At the r²SCAN ΔSCF level, an In atom (neighbours O at 2.10, 2.12, 2.13, 2.19, 2.22 and 2.45 Å; nearest metal Ga at 3.02 Å) in amorphous indium gallium oxide with an atomic In:Ga ratio of 1:1 (pristine, quenched model 5) (remark: not checked against measurements; a learned potential made the glass) shows an In 3d XPS binding energy shift vs. the mean over In atoms in the defect-free film of -0.05 eV.
At the LAK ΔSCF on r²SCAN geometries level, an In atom (neighbours O at 2.11, 2.13, 2.15, 2.15 and 2.19 Å; H at 1.95 Å; nearest metal In at 2.98 Å; 1.95 Å from the defect) at an O vacancy holding two H (charge +2; as one H on metal and a hydroxyl; the missing O was bonded to 4 In; nearest metals In at 2.1 Å, In at 2.3 Å, In at 2.5 Å, In at 2.6 Å and Ga at 3.3 Å) in amorphous InGaZnO_x (In/Ga/Zn molar ratio 4/1/1) (remark: not checked against measurements; a learned potential made the glass; without the cell's charged background, about 0.2 eV higher per unit of positive charge) shows an In 3d XPS binding energy shift vs. the mean over In atoms in the defect-free film of 0.15 eV.
At the HSE06 ΔSCF on r²SCAN geometries level, an In atom (with a share of the trapped electrons; neighbours O at 2.16, 2.18, 2.18 and 2.21 Å; nearest metal In at 2.83 Å; 2.98 Å from the defect) at interstitial H (charge -1; as a hydroxyl; nearest metals In at 2.8 Å, In at 2.9 Å, Ga at 2.9 Å, In at 3.0 Å and In at 3.1 Å) in amorphous indium gallium oxide with an atomic In:Ga ratio of 2:1 (remark: not checked against measurements; a learned potential made the glass; metals trap two of the electrons, and in HSE06 such forms are almost never as stable as charge +1; includes a lasting rearrangement of the glass; without the cell's charged background, about 0.2 eV higher per unit of positive charge) shows an In 3d XPS binding energy shift vs. the mean over In atoms in the defect-free film of -0.19 eV.
At the LAK ΔSCF on r²SCAN geometries level, an In atom (with a share of the trapped electrons; neighbours O at 2.07, 2.15, 2.23 and 2.28 Å; nearest metal In at 2.83 Å; 3.31 Å from the defect) at interstitial H (charge -1; as a hydroxyl; nearest metals In at 2.6 Å, In at 3.0 Å, In at 3.0 Å, In at 3.3 Å and In at 3.3 Å) in amorphous indium zinc oxide with an atomic In:Zn ratio of 5:1 (remark: not checked against measurements; a learned potential made the glass; the structure isn't a minimum in HSE06; it may ionize in a larger cell; metals trap two of the electrons, and in HSE06 such forms are almost never as stable as charge +1; includes a lasting rearrangement of the glass; without the cell's charged background, about 0.2 eV higher per unit of positive charge) shows an In 3d XPS binding energy shift vs. the mean over In atoms in the defect-free film of -0.29 eV.